{"compound": "AgAl3In2Se8", "space_group": "P-4", "method": "evGW0@r2SCAN", "theoretical energy gap [eV]": 1.89}
{"compound": "Fe15GaGe4", "space_group": "P4/mmm", "system": "Si_Ge (site 2 of 2), x_Si = 12.5%", "method": "PBEsol", "electronic DOS in a window of about ±0.4 eV centered on the Fermi energy [states/eV per atom]": 0.824, "DOS spin polarization near EF [%]": -49.86, "total spin moment per cell [μB]": 63.9, "largest local spin magnetic moment μ_spin [μB]": 2.295}
{"compound": "SrRhAuGa2", "space_group": "Cmme", "method": "PBEsol", "electronic DOS in a window of about ±0.4 eV centered on the Fermi energy [states/eV per atom]": 0.398}
{"compound": "ordered In0.6Ga0.4P0.8Sb0.2(010) surface", "space_group": "Cm", "system": "film thickness 8.2 Å", "method": "HSE06", "conduction band minimum below the vacuum level [eV]": 3.72}
{"compound": "Ge6SSe3Te2", "space_group": "P3m1", "system": "P_Te (site 2 of 2), 1 in every 6 substituted", "method": "PET-OMAD-S (machine-learned potential)", "remark": "doubtful: it relaxed to a cell whose proportions differ from the given one's by over 8%", "substitution energy [eV]": 0.28}
{"compound": "Ti2Au2C", "space_group": "R-3m", "method": "PET-MAD-S 1.6 (machine-learned potential)", "volume per atom [Å^3/atom]": 14.7}
{"compound": "HfLa2O5", "space_group": "C2/c", "system": "V_O× (site 3 of 3), 48-atom simulation cell, with respect to the elemental phases", "method": "PBEsol", "E_f [eV]": 6.40}
{"compound": "TaW2Mo", "system": "(010) film, about 11 Å thick (on the ordered crystal's own axes), with Nb for the outermost Mo", "method": "MS-PBEl", "electron work function [eV]": 4.63}
{"compound": "Ni3Sn(001) surface", "space_group": "Pmmn", "system": "film thickness 4.5 Å", "method": "PBEsol", "electronic DOS in a window of about ±0.2 eV centered on the Fermi energy [states/eV per atom]": 1.386}
{"compound": "BaCuO7Si2Sr", "space_group": "P21", "method": "LDA", "net spin moment [Bohr magnetons per atom]": 0.08}
{"compound": "8H-silicon carbide", "system": "Ir_Si (site 3 of 4), x_Ir = 12.5%", "method": "B3LYP", "remark": "doubtful", "total spin moment per cell [μB]": 0.500, "largest local spin magnetic moment μ_spin [μB]": 0.187}
{"compound": "Al2AuLaPt(100) surface", "space_group": "P4/nmm", "system": "film thickness 8.7 Å", "method": "HSE06", "theoretical energy gap [eV]": 0.00}
{"compound": "Mg3SSe2(100) surface", "space_group": "Immm", "system": "film thickness 9.5 Å", "method": "SCAN", "remark": "doubtful: it includes the strain energy of another functional's geometry", "surface energy [J/m2]": 0.93}
{"compound": "Pd2Sc3Zn7", "space_group": "C2/m", "system": "Ni_Pd, 1 in every 6 substituted", "method": "r2SCAN", "substitution energy [eV]": 0.84}
{"compound": "AgMg4Pd2Rh", "space_group": "R-3m", "system": "V_Pd×, 32-atom simulation cell, with respect to the elemental phases", "method": "OFR2", "remark": "doubtful: it includes the strain energy of another functional's geometry", "E_f [eV]": 1.55}
{"compound": "AgSiSr", "space_group": "I-4m2", "system": "V_Sr× (next to 8 Ag and 4 Si), simulation box of 30 atoms", "method": "HSE06", "electronic DOS in a window of about ±0.4 eV centered on the Fermi energy [states/eV per atom]": 0.453}
{"compound": "ordered InP0.25As0.75", "space_group": "Pm", "system": "Se_P, 1 in every 4 substituted", "method": "r2SCAN+rVV10", "theoretical maximum gap around the Fermi energy [eV]": 0.212, "theoretical highest occupied to lowest unoccupied eigenvalue gap [eV]": 0.000}
{"compound": "Sr2PdIn2", "space_group": "C2/m", "system": "(010) surface, 8.8 Å film", "method": "r2SCAN", "theoretical energy gap [eV]": 0.00}
{"compound": "HfMn3Ta2", "space_group": "P4/mmm", "method": "PBEsol", "E_f [eV atom⁻¹]": -0.24}
{"compound": "RhBi2", "space_group": "P21/c", "system": "(010) surface, 10.2 Å film", "method": "r2SCAN", "electronic DOS in a window of about ±0.2 eV centered on the Fermi energy [states/eV per atom]": 0.430}
{"compound": "Ag2Cl3Na(110) surface", "space_group": "I4/mmm", "system": "film thickness 11.0 Å", "method": "HISS", "VBM depth below vacuum [eV]": 6.92}
{"compound": "α-nickel molybdate", "system": "W_Mo (site 1 of 2), 1 in every 4 substituted", "method": "HSEsol", "theoretical maximum gap around the Fermi energy [eV]": 4.158, "theoretical highest occupied to lowest unoccupied eigenvalue gap [eV]": 4.158, "total spin moment per cell [μB]": 8, "largest local spin magnetic moment μ_spin [μB]": 1.739, "experiment": "undoped NiMoO4 (C2/m): band gap = 2.2 eV"}
{"compound": "CoS2Ti6", "space_group": "P31m", "system": "V_Ti× (12-fold site), simulation box of 27 atoms", "method": "r2SCAN+rVV10", "electronic DOS in a window of about ±0.4 eV centered on the Fermi energy [states/eV per atom]": 0.753}
{"compound": "La2Pd4InGe3", "space_group": "P-4m2", "system": "neutral Pd vacancy (site 2 of 3), 30-atom cell, from the pure elements", "method": "HSE06", "remark": "doubtful: it includes the strain energy of another functional's geometry", "E_f [eV]": 2.06}
{"compound": "AsLaORu", "space_group": "P4/nmm", "method": "PBEsol+DMFT", "max. long-lived d moment (PM state) [μB]": 0.091, "largest equal-time local magnetic moment of any d shell [μB]": 1.478, "QP mass enhancement": 1.139}
{"compound": "CoSn8", "space_group": "P-62m", "system": "(10-10) surface, 13.9 Å film", "method": "HSE06", "electron work function [eV]": 4.31}
{"compound": "Ag5Au6Ge", "space_group": "C2/m", "method": "HSE12s", "electronic DOS in a window of about ±0.4 eV centered on the Fermi energy [states/eV per atom]": 0.235}
{"compound": "As2AuLaZn", "space_group": "P3m1", "method": "r2SCAN", "volume per atom [Å^3/atom]": 22.8}
{"compound": "MgHf5Ir6", "space_group": "Immm", "system": "(001) surface, 19.6 Å film", "method": "r2SCAN", "electronic DOS in a window of about ±0.2 eV centered on the Fermi energy [states/eV per atom]": 0.558}
{"compound": "InS2Y4", "space_group": "P21/m", "system": "Y_i×, simulation box of 28 atoms", "method": "r2SCAN", "largest atomic shift in the host crystal [Å]": 0.694}
{"compound": "ordered In0.4Al0.6P0.6As0.4(010) surface", "space_group": "Cm", "system": "film thickness 8.1 Å", "method": "PBEsol", "surface energy [J/m2]": 0.75}
{"compound": "In3La3Pt2Rh(10-10) surface", "space_group": "P-62m", "system": "film thickness 13.3 Å", "method": "PBEsol", "electron work function [eV]": 3.07}